Ba- and Nb-codoped o-Hf0.5Zr0.5O2 (Pca2₁), Ba at 6.25% and Nb at 12.5% of the cation sublattice, fully relaxed, single Hf13Zr13Nb4Ba2O64 SQS | r2SCAN+rVV10 | mean Nb charge state from Bader partitioning, positive for electron loss 2.87 e | mean Hf charge state from Bader partitioning, positive for electron loss 2.72 e | mean Zr charge state from Bader partitioning, positive for electron loss 2.68 e | mean Ba charge state from Bader partitioning, positive for electron loss 1.53 e | mean O charge state from Bader partitioning, positive for electron loss -1.33 e